First-principles data

- AgNpBr4 [P2/m]: r²SCAN+rVV10 electron mass within layers 9.4 m_e, electron density of states mass 7.5 m_e, effective density of conduction states at 300 K 5.1e+20 per cm³, distance to the next conduction band of its spin 0.01 eV, distance to the conduction bottom of the other spin 0.80 eV, hole mass 2.1 m_e
- Br4 Na1 Sb1 [C2/c]: r²SCAN+rVV10 electron mass within layers 1.0 m_e, electron density of states mass 2.5 m_e, effective density of conduction states at 300 K 9.7e+19 per cm³, distance to the next conduction band 0.25 eV, hole mass 1.8 m_e, hole mass within layers 2.4 m_e